Simulation summary

[HSE06 hybrid DFT] zinc-blende BN, nearest-neighbor S(N)–V(B) pair, charge -1, spin 1/2, about C3v symmetry, nucleus: B with 4 N at 1.51 to 1.60 Å, 3.52 Å from the atom with the most spin, mean of 3 alike (remark: in a test radical the isotropic part was over 25% off the all-electron value): principal ¹¹B hyperfine value (smallest in size) = -1.07 MHz, principal ¹¹B hyperfine value (middle in size) = -1.85 MHz, principal ¹¹B hyperfine value (largest in size) = 2.93 MHz, core-polarization part of the isotropic ¹¹B hyperfine coupling = -0.18 MHz